{"compound": "beta-Si3N4", "space_group": "P63/m", "system": "B on Si's site next to P on Si's site, charge -1, spin 1/2, about C1 symmetry, nucleus: Si with 4 N at 1.75 to 1.79 Å, 2.52 Å from the atom with the most spin", "method": "HSE06", "remark": "this charge is never the stable one", "net unpaired spin inside the atomic Voronoi polyhedron [electrons]": 0.130, "Ns↑ − Ns↓ in the atom's PAW sphere [electrons]": 0.001, "p-orbital spin population in the atom's PAW sphere [electrons]": 0.024, "d-orbital spin population in the atom's PAW sphere [electrons]": 0.026}
{"compound": "diamond cubic Si", "space_group": "Fd-3m", "system": "Sn on Si's site next to interstitial H, charge 0, spin 1/2, about C3v symmetry, nucleus: Sn with 4 Si at 2.55 to 2.83 Å, part of the defect and with the most spin", "method": "r²SCAN on HSE06 geometries", "remark": "this charge is never the stable one; sensitive to the k-mesh", "net unpaired spin inside the atomic Voronoi polyhedron [electrons]": 0.254}
{"compound": "α-quartz SiO2", "space_group": "P3221", "system": "vacancy of O next to a vacancy of O, charge -1, spin 1/2, about C2 symmetry, nucleus: Si with 2 O at 1.68 Å and 2 Si at 2.53 Å, with the most spin", "method": "DD-PBE0 on HSE06 geometries", "net unpaired spin inside the atomic Voronoi polyhedron [electrons]": 0.339}
{"compound": "monoclinic HfO2", "space_group": "P21/c", "system": "interstitial H next to interstitial N, charge -1, spin 1/2, about C1 symmetry, nucleus: Hf with 7 O at 2.05 to 2.36 Å and 1 N at 2.32 Å, 2.32 Å from the atom with the most spin", "method": "r²SCAN on HSE06 geometries", "remark": "this charge is never the stable one", "net unpaired spin inside the atomic Voronoi polyhedron [electrons]": 0.028}
{"compound": "alpha-aluminum(III) oxide", "system": "point defect Fe(Al), charge -2, spin 3/2, about C3 symmetry, nucleus: Fe with 6 O at 2.02 to 2.29 Å, part of the defect and with the most spin", "method": "HSE06", "net unpaired spin inside the atomic Voronoi polyhedron [electrons]": 2.814, "Ns↑ − Ns↓ in the atom's PAW sphere [electrons]": 0.012, "p-orbital spin population in the atom's PAW sphere [electrons]": 0.022, "d-orbital spin population in the atom's PAW sphere [electrons]": 2.743}
{"compound": "3C-SiC", "space_group": "F-43m", "system": "interstitial N, 3C polytype, charge +2, spin 1/2, about C2v symmetry, nucleus: Si with 3 C at 1.83 to 1.86 Å and 1 N at 1.85 Å, 1.85 Å from the atom with the most spin, mean of 2 alike", "method": "PBEsol on HSE06 geometries", "net unpaired spin inside the atomic Voronoi polyhedron [electrons]": 0.003}
{"compound": "sinoite (disilicon dinitride oxide)", "system": "O(N)–v(Si), charge 0, spin 1/2, about C1 symmetry, nucleus: Si with 1 O at 1.62 Å and 3 N at 1.70 to 1.89 Å, 3.08 Å from the atom with the most spin", "method": "DD-PBE0 on HSE06 geometries", "net unpaired spin inside the atomic Voronoi polyhedron [electrons]": 0.017}
{"compound": "zinc-blende SiGe", "space_group": "F-43m", "system": "interstitial C, an ordered alloy, charge -1, spin 1/2, about Cs symmetry, nucleus: Si with 4 Ge at 2.40 to 2.49 Å, 5.86 Å from the atom with the most spin", "method": "DD-PBE0 on HSE06 geometries", "net unpaired spin inside the atomic Voronoi polyhedron [electrons]": 0.047}